First-principles data

SiH2I2 on dried a-SiO2, free OH density 1.4 × 10¹⁴ cm⁻², with strained, exposed Si, molecularly adsorbed at 0.69 per nm² | r2SCAN+rVV10 (remark: one small patch, and a learned potential made the glass; the surface is metastable, as it has a lower form; at best metastable, as a reacted form is lower in r2SCAN+rVV10) | adsorption-induced deformation energy of the surface: 0.03 eV | distortion energy of the adsorbate, E_dist,ads: 0.02 eV | ΔE_int of the deformed adsorbate and slab: -0.71 eV | ΔE_c,nl on adsorption (nonlocal dispersion term): -0.44 eV | ΔZPE_ads: 0.02 eV | largest harmonic wavenumber of the adsorbed species: 2316 1/cm
am-InGaZnO4, Zn atom (bonded to 4 O; 1.88 Å from the defect) at an O vacancy (charge +2; the missing O was bonded to 2 Ga and 1 Zn; nearest metals Zn at 1.9 Å, Ga at 2.1 Å, Ga at 2.7 Å, In at 3.6 Å and Ga at 3.8 Å) | LAK on r2SCAN geometries (remark: such values missed their lab check; a learned potential made the glass; includes a lasting rearrangement of the glass) | QCC C_Q for Zn-67: -23.4 MHz
baddeleyite-type HfO2, gold on the hafnium site (AuHf), charge -2, spin 1/2, about C1 symmetry, nucleus: O with 3 Hf at 2.08 to 2.22 Å and 1 Au at 2.09 Å, 2.09 Å from the atom with the most spin | HSE06 | Fermi contact hyperfine coupling a_iso of ¹⁷O: -48.5 MHz | A_dip(¹⁷O) (A∥ = A_iso + 2A_dip): -12.5 MHz | e²qQ/h for ¹⁷O: -2.56 MHz | asymmetry parameter η: 0.12 | local spin population from Voronoi analysis: 0.074 electrons | s contribution to the site's PAW-sphere spin magnetisation: 0.006 electrons
the reaction CH3C(O)NC* + O* → CH2C(O)NC* + OH* on Ru(10-15) | rev-vdW-DF2 (remark: the barrier may be too low, as DFT didn't follow the whole path) | stretched C-H bond length in the TS geometry (bond breaking): 1.54 angstrom | H-O separation at the saddle point for the nascent bond: 1.14 angstrom | ν_imag of the transition state (magnitude, slab frozen): 750 1/cm | q_ads(TS), net Bader charge: -1.71 e | ZPE difference between transition state and initial state: -0.14 eV
Mo(110)-(2×1)-O (θ = 1/2, 3-fold hollow sites), Si atom (in C2H8NSi; bonded to 2 H and N, and to O of the surface) of reacted SiH3(NMe2) (split into C2H8NSi (on Mo and O) and H (on Mo)), at a coverage of 0.89/nm² | RPBE ΔSCF on r2SCAN+rVV10 geometries (remark: not checked against measurements; other products may be lower) | core-level Si 2p3/2 binding-energy shift (relative to Si bonded to 3 H and N in gaseous SiH3(NMe2), after adding the adsorbate-free surface's work function): 0.00 eV